Task: estimate the hybrid DFT (HSE06) result for a Zn substitutional on Ni (Zn_Ni) in Sc3Ru2Ni (P4/mmm) (site fraction 1/4) (remark: doubtful: it includes the strain energy of another functional's geometry).
Answer: substitution energy 0.4 eV

Task: estimate the DFT (LDA) result for a Se substitutional on P (Se_P) in Cu2PS4 (I-42m) (site fraction 1/8).
Answer: density of states within about 0.4 eV of the Fermi level 0.668 states/eV per atom

Q: What does EV93 give for ZrTi2Nb6(100) (C2/m) (9.6 Å thick film)?
A: The density of states within about 0.2 eV of the Fermi level is 1.393 states/eV per atom.

Q: What does hybrid DFT (HSE06) give for PbVAsO6(11-20) (P312) (5.0 Å thick film)?
A: The calculated smallest direct gap is 4.124 eV.

Q: What does DFT (r2SCAN) give for a Ta substitutional on Ti (Ta_Ti) (next to 6 V) in Ti5V7 (P-3m1) (site fraction 1/15)?
A: The lattice constant a is 5.048 Å, the lattice constant c is 8.179 Å, the mean distance from the doped site to its 6 nearest neighbours is 2.626 Å and the change in volume per atom is 0.202 %.

Task: estimate the hybrid DFT (HSE06) result for the (110) surface of TaPtCuZn (F-43m) (17.4 Å film) (remark: doubtful: it includes the strain energy of another functional's geometry).
Answer: surface energy 2.2 J/m2

Task: estimate the DFT-PBEsol result for a Cu substitutional on Pt (Cu_Pt) in RhPt2ZnO6 (Cmmm) (site fraction 1/6) (remark: doubtful).
Answer: substitution energy 0.4 eV

Q: What does DFT-PBEsol give for TbAgTe2(100) (P-421m) (3.5 Å thick film) (remark: not the ground state)?
A: The work function is 5.0 eV.